Computed values

## Mg3Pb4Se7 (space group C2/m)
r2SCAN+rVV10+SOC results
calculated min. direct gap: 1.047 eV